Computed values

## amorphous In-Ga-Zn-O (In:Ga:Zn = 1:3:2), Ga atom (bonded to 4 O; 3.96 Å from the defect) at an O vacancy holding one H (charge +1; as H on metal; the missing O was bonded to 1 In, 1 Ga and 1 Zn; nearest metals Zn at 1.8 Å, In at 2.2 Å, Ga at 2.7 Å, Zn at 3.3 Å and Zn at 3.7 Å)
HSE06 on r2SCAN geometries results
remark: such values missed their lab check; a learned potential made the glass
⁷¹Ga C_Q: -22.8 MHz